Computed values

Calculations on orthorhombic Al4O2(BO4)(BO3) (space group Cmc21) with r²SCAN+rVV10 yield a magnetic moment of 0.00 Bohr magnetons per atom.

Calculations on trigonal Li2ThN2 (space group P-3m1) with HSE yield a theoretical E_gap of 3.26 eV.

With r²SCAN, we obtain for rhombohedral Sc6UO12 (space group R-3) a formation energy from the elements of -3.74 eV atom⁻¹.

With HSE, we obtain for cubic Cu3VSe4 (space group P-43m) a theoretical minimum direct band gap of 2.01 eV and a bandgap calculated with spin–orbit coupling (SOC) of 1.69 eV.

Calculations on tetragonal YTi31C31H (space group P4mm) with r²SCAN yield a mean atomic volume of 10.3 Å³ per atom.

With r²SCAN, we obtain for CaCu5-type ThCo5 (10-10) a surface energy of 1.74 J/m^2.

Calculations on VO (space group C2/m) with r²SCAN yield a max. atomic moment of 1.56 μB, a magnetization of 0.00 T and a magnitude of the spin polarisation of the Fermi-level density of states of 0.00 %.

Calculations on rhombohedral Y2Pd6B (21-31) (space group R-3m) with r²SCAN yield a vacuum work function of 4.32 eV.

Calculations on trigonal K2GeF6 with r²SCAN+rVV10 yield a STH binding energy of 1.65 eV, a single-particle level of the hole polaron measured from the VBM of 4.07 eV and a self-trapped hole (STH) migration energy of 0.00 eV.

Calculations on orthorhombic Li2HgCl4 (space group Cmmm) with r²SCAN+rVV10 yield a conduction-band density of states effective mass of 0.43 mₑ, a m*_DOS,h of 4.29 mₑ, a minimum energy separation to the next conduction band for states near the CBM of 3.51 eV, a m*_e along the lightest axis of 0.40 mₑ, an effective electron mass m_n* in the direction of largest mass of 0.49 mₑ and an energy of the lowest opposite-spin conduction state above the conduction band minimum of 0.00 eV.

With derived from a search for surface states (r²SCAN+rVV10), we obtain for tetragonal Si2O3Cl2 (space group I-42d) a surface-to-bulk band gap ratio (semilocal DFT) of 99 %.

Calculations on tetragonal Co8Al7 (space group P4/m) with r²SCAN yield a G-modulus of 94 GPa and a Young's modulus (Y) of 241 GPa.

With r²SCAN, we obtain for hexagonal CoRuP2 (space group P63/mmc) a magnetic moment of 0.00 Bohr magnetons per atom.

Calculations on monoclinic Al3AsS3 (space group Pc) with HSE06 with spin-orbit coupling where it matters, at 300 K yield a HSE06 density-of-states hole mass m_dh of 5.20 mₑ.

With r²SCAN+rVV10, we obtain for monoclinic Cd7Zn2(OH)Se2S6Cl (001) (space group P21/m) a semi-local DFT ionization potential (IP) of 7.01 eV and an EA (semi-local DFT) of 5.37 eV.

With r²SCAN+rVV10, we obtain for NH4RbAg2Cd2I8 (space group P222) a theoretical minimum direct band gap of 2.80 eV.